{"formula": "AgInMnS₃", "sg": "P1, no. 1", "case": "+2% biaxial strain in (001), no Poisson relaxation", "xc": "Hartree-Fock", "net spin moment [μB per atom]": 0.0}
{"formula": "Sn7GeAs8Se8", "sg": "P2", "case": "at 1 GPa", "xc": "PET-OMat-S+D3(BJ) (machine-learned potential)", "remark": "without LO-TO splitting", "top zone-centre optical mode [1/cm]": 277}
{"formula": "BrCd₃Cl₂Sb", "sg": "Pm, no. 6", "xc": "PBEsol+D3(BJ)", "calculated electronic band gap [eV]": 0.4}
{"formula": "In5P3As2", "sg": "Imm2", "xc": "r2SCAN meta-GGA", "me* [m_e]": 0.04}
{"formula": "Ba₂F₆Pb", "sg": "Immm, no. 71", "case": "(010) biaxial strain, ε = +0.8%", "xc": "DFT (PBEsol)", "calculated Eg (direct) [eV]": 5.204}
{"formula": "Cu₂GeSSe₂", "sg": "Cmc2₁, no. 36", "xc": "HLE16", "me* [m_e]": 0.18}
{"formula": "RbScC2O6", "sg": "R-3", "xc": "DD-r2SCANH", "calculated electronic band gap [eV]": 7.8}
{"formula": "Ag4NiAu", "sg": "P4/mmm", "case": "on the lattice of Rh4NiAu", "xc": "r2SCAN meta-GGA", "mean nearest-neighbor separation [angstrom]": 2.623, "avg. NN distance at the Ag site (12 neighbors) [angstrom]": 2.707}
{"formula": "Ti2PdNi3Al2", "sg": "P-4m2", "xc": "MACE-MPA-0 (machine-learned potential)", "wavenumber of the lowest-lying optical phonon at the Brillouin zone centre (negative if imaginary) [1/cm]": 77.77}
{"formula": "BrC₃N", "sg": "P2₁/m, no. 11", "xc": "r2SCAN+D3(BJ)", "remark": "doubtful: it relaxed to a cell whose proportions differ from the given one's by over 8%; without LO-TO splitting", "top zone-centre optical mode [1/cm]": 2308}
{"formula": "K₃SeTaTe₃", "sg": "R3m, no. 160", "case": "+1.6% [11̄00] uniaxial strain", "xc": "r2SCAN meta-GGA", "strain energy per atom [meV atom⁻¹]": -0.147, "tension-positive uniaxial stress [GPa]": -0.065}
{"formula": "AlHSSi₂", "sg": "P3m1, no. 156", "xc": "rev-vdW-DF2", "remark": "doubtful", "harmonic mean of the directional hole effective masses [m_e]": 0.294}